{"formula": "triclinic La(H2PO2)3·H2O", "sg": "#2", "case": "(010) facet, outermost layer a half-occupied layer of H, subsurface O", "xc": "r²SCAN+rVV10", "outer atoms move out from slab middle (H) [Å]": -0.58}
{"formula": "tetragonal Ni2ScP2", "sg": "#139", "case": "(101) facet, outermost layer P, subsurface Ni", "xc": "r2SCAN", "outer atoms move out from slab middle (P) [Å]": -0.04}
{"formula": "antiperovskite RhMn3N", "sg": "#221", "case": "(111) facet, outermost layer a half-occupied layer of N, subsurface Mn3Rh", "xc": "r2SCAN", "outer atoms move out from slab middle (N) [Å]": -0.16}
{"formula": "hexagonal potassium nickel trichloride", "sg": "#185", "case": "(10-10) facet, outermost layer Cl, subsurface KNiCl", "xc": "r²SCAN+U", "outer atoms move out from slab middle (Cl) [Å]": -0.10}
{"formula": "tetragonal YbSe2", "sg": "#129", "case": "(001) facet, outermost layer Se, subsurface Yb", "xc": "r2SCAN", "outer atoms move out from slab middle (Se) [Å]": 0.10}
{"formula": "orthorhombic MnZnSiO4", "sg": "#63", "case": "(010) facet, outermost layer a half-occupied layer of O, subsurface Zn", "xc": "r²SCAN+U", "outer atoms move out from slab middle (O) [Å]": -0.04}
{"formula": "orthorhombic Pt2Nb", "sg": "#71", "case": "(011) facet, outermost layer Pt, subsurface Nb", "xc": "r2SCAN", "outer atoms move out from slab middle (Pt) [Å]": -0.05}
{"formula": "Ta3P", "sg": "P42/n", "case": "(001) surface, ending in half a plane of TaP over 2 Ta", "xc": "r2SCAN", "outer atoms move out from slab middle (P) [Å]": 0.00, "outer atoms move out from slab middle (Ta) [Å]": -0.29}
{"formula": "Hf3BN2", "sg": "Immm", "case": "(010) surface, ending in Hf3BN2 over Hf3BN2", "xc": "r2SCAN", "outer atoms move out from slab middle (N) [Å]": -0.03, "outer atoms move out from slab middle (Hf) [Å]": -0.11, "outer atoms move out from slab middle (B) [Å]": 0.11}
{"formula": "orthorhombic FeNbAs", "sg": "#62", "case": "(001) facet, outermost layer Fe, subsurface As", "xc": "r2SCAN", "outer atoms move out from slab middle (Fe) [Å]": -0.15}
{"formula": "NaCaBe2(BO3)2F", "sg": "Cc", "case": "(010) surface, ending in Be2O (out of Be2B2O2) over F, O, O, B2O (out of Be2B2O2) and O", "xc": "r2SCAN", "outer atoms move out from slab middle (O) [Å]": -0.14}
{"formula": "cubic Cs2PoI6", "sg": "#225", "case": "(110) facet, outermost layer a half-occupied layer of I, subsurface Cs2PoI2", "xc": "r²SCAN+rVV10", "outer atoms move out from slab middle (I) [Å]": -0.04}
{"formula": "tetragonal BeHgS2", "sg": "#122", "case": "(101) facet, outermost layer a half-occupied layer of S, subsurface Hg", "xc": "r2SCAN", "outer atoms move out from slab middle (S) [Å]": 0.08}
{"formula": "BaIn2Te2S2", "sg": "Cccm", "case": "(011) surface, ending in Te over S", "xc": "r²SCAN+rVV10", "outer atoms move out from slab middle (Te) [Å]": 0.22}
{"formula": "orthorhombic barium metaniobate", "sg": "#51", "case": "(100) facet, outermost layer a half-occupied layer of BaO, subsurface O", "xc": "r2SCAN", "outer atoms move out from slab middle (Ba) [Å]": -0.54, "outer atoms move out from slab middle (O) [Å]": 0.24}
{"formula": "tetragonal Al3Os2", "sg": "#139", "case": "(001) facet, outermost layer Al, subsurface Os", "xc": "r2SCAN", "outer atoms move out from slab middle (Al) [Å]": -0.08}
{"formula": "orthorhombic Ga3Rh", "sg": "#63", "case": "(001) facet, outermost layer Ga, subsurface RhGa", "xc": "r2SCAN", "outer atoms move out from slab middle (Ga) [Å]": -0.19}
{"formula": "tetragonal Al3Y5C4", "sg": "#127", "case": "(110) facet, outermost layer a half-occupied layer of Al, subsurface Al", "xc": "r2SCAN", "outer atoms move out from slab middle (Al) [Å]": 0.03}
{"formula": "Sr2PdO3", "sg": "Immm", "case": "(101) surface, ending in Sr over O", "xc": "r2SCAN", "outer atoms move out from slab middle (Sr) [Å]": -0.20}
{"formula": "monoclinic Ce3Si2S8Br", "sg": "#15", "case": "(20-1) facet, outermost layer S, subsurface S, S and S", "xc": "r2SCAN", "outer atoms move out from slab middle (S) [Å]": -0.06}
{"formula": "hexagonal IrSc6Sb2", "sg": "#189", "case": "(10-10) facet, outermost layer Sc, subsurface Sb", "xc": "r2SCAN", "outer atoms move out from slab middle (Sc) [Å]": -0.21}
{"formula": "ZnGeN2", "sg": "P21/c", "case": "(010) surface, ending in ZnGeN2 over ZnGeN2", "xc": "r2SCAN", "outer atoms move out from slab middle (N) [Å]": -0.02, "outer atoms move out from slab middle (Ge) [Å]": -0.26, "outer atoms move out from slab middle (Zn) [Å]": -0.20}
{"formula": "orthorhombic chromium diantimonide", "sg": "#58", "case": "(010) facet, outermost layer a half-occupied layer of Cr, subsurface Sb", "xc": "r2SCAN", "outer atoms move out from slab middle (Cr) [Å]": -1.57}
{"formula": "triclinic W3MgK4O12", "sg": "#2", "case": "(010) facet, outermost layer O, subsurface K", "xc": "r2SCAN", "outer atoms move out from slab middle (O) [Å]": 0.02}